At the PBEsol level, the (100) surface of Au4GaSnSb2 (I4/mmm) (5.6 Å film) shows a surface energy of 0.51 J/m2.
At the rev-vdW-DF2 level, PtPdSb2(10-10) surface (P-3m1, no. 164) (thickness t = 14.3 Å) (remark: doubtful: it includes the strain energy of another functional's geometry) shows a surface energy of 0.86 J/m2.